Computed values

## Cu2Pt3W (P4/mmm, No. 123)
r2SCAN results
lattice constant a: 2.784 Å
lattice constant c: 10.93 Å
density: 17.57 g/cm³
mean distance to the nearest neighbour: 2.662 Å
mean distance from Cu to its 12 nearest neighbours: 2.697 Å

## CuY2As2 (P6_3/mmc, No. 194)
PBEsol results
density of states within about 0.4 eV of the Fermi level: 0.311 states/eV per atom